{"formula": "BaPb3", "sg": "R-3m", "xc": "PET-MAD-S 1.6 (machine-learned potential)", "volume [Å³ per atom]": 34.3}
{"formula": "RhPt3Cu2Al3", "sg": "Pmm2", "xc": "MACE-MPA-0 (machine-learned potential)", "volume [Å³ per atom]": 16.6}